DFT results

| compound | symmetry | theory | zero-frequency electronic refractive index | electronic contribution to the dielectric constant | refractive index n (λ = 589 nm) | static electronic birefringence | Δn at 589 nm | lowest photon energy with direct absorption coefficient α_dir ≥ 1 μm⁻¹ [eV] |
|---|---|---|---|---|---|---|---|---|
| Na3Ca2PaTe6 (sodium calcium protactinium telluride) | C2/m | r2SCAN+rVV10 shifted to the HSE06 gap | 2.48 | 6.17 | 2.79 | 0.080 | 0.130 | 2.43 |